Sc3In5BAl3N12 in P31m, #157 by DFT-PBEsol → elastic tensor component C33 258.3 GPa, elastic tensor component C44 49.20 GPa, maximum zone-centre vibrational frequency of the computational cell 770.6 cm-1, Voigt-Reuss-Hill Poisson ratio ν_VRH 0.328, vL (polycrystal) 6.832 km/s, transverse sound velocity vt of the polycrystalline aggregate 3.457 km/s
CdHg5S5Se in P3m1, #156 by DFT-PBEsol → elastic tensor component C33 91.22 GPa, elastic tensor component C44 13.07 GPa, Voigt-Reuss-Hill Poisson ratio ν_VRH 0.378
Ge13Si in R3m, #160 by DFT-PBEsol → elastic tensor component C33 145.5 GPa, elastic tensor component C44 44.02 GPa, Voigt-Reuss-Hill Poisson ratio ν_VRH 0.217, Vickers hardness HV from an empirical formula 7.229 GPa
Zr2NbC2N in P-3m1, #164 by DFT-PBEsol → elastic tensor component C33 483.0 GPa, elastic tensor component C44 210.1 GPa, Voigt-Reuss-Hill Poisson ratio ν_VRH 0.219, vL (polycrystal) 8.429 km/s, transverse sound velocity vt of the polycrystalline aggregate 5.057 km/s, θD^el 731.0 K
Cs4Tl3InI8 in P-3m1, #164 by DFT-PBE → elastic tensor component C33 19.93 GPa, elastic tensor component C44 7.89 GPa, maximum zone-centre vibrational frequency of the computational cell 70.48 cm-1, Voigt-Reuss-Hill Poisson ratio ν_VRH 0.338, vL (polycrystal) 1.978 km/s, transverse sound velocity vt of the polycrystalline aggregate 0.978 km/s
SnGe2SeTe2 in P3m1, #156 by DFT (LDA) → elastic tensor component C33 56.95 GPa, elastic tensor component C44 39.81 GPa, Voigt-Reuss-Hill Poisson ratio ν_VRH 0.220, vL (polycrystal) 3.721 km/s, transverse sound velocity vt of the polycrystalline aggregate 2.230 km/s, θD^el 247.9 K
Cd6SSe3Te2 in P3m1, #156 by DFT-PBEsol → elastic tensor component C33 78.21 GPa, elastic tensor component C44 12.06 GPa, Voigt-Reuss-Hill Poisson ratio ν_VRH 0.369
NiCuAl3 in P3m1, #156 by DFT-PBEsol → elastic tensor component C33 292.3 GPa, elastic tensor component C44 86.82 GPa
Hf3CN2 in P-3m1 by DFT-PBEsol → elastic tensor component C33 491.6 GPa, elastic tensor component C44 218.0 GPa, Voigt-Reuss-Hill Poisson ratio ν_VRH 0.218
HfTiN2 in P4/nmm by DFT-PBE → elastic tensor component C33 513.9 GPa, elastic tensor component C44 131.1 GPa, Voigt-Reuss-Hill Poisson ratio ν_VRH 0.239, vL (polycrystal) 6.962 km/s, transverse sound velocity vt of the polycrystalline aggregate 4.080 km/s, θD^el 609.5 K
YSc2InN4 in I4/mmm, #139 by DFT-PBEsol → elastic tensor component C33 339.8 GPa, elastic tensor component C44 126.3 GPa
Ni3Cu2Al5 in P4/mmm, #123 by DFT-PBE → elastic tensor component C33 163.6 GPa, elastic tensor component C44 111.2 GPa, Voigt-Reuss-Hill Poisson ratio ν_VRH 0.297, vL (polycrystal) 6.343 km/s, transverse sound velocity vt of the polycrystalline aggregate 3.407 km/s, θD^el 487.1 K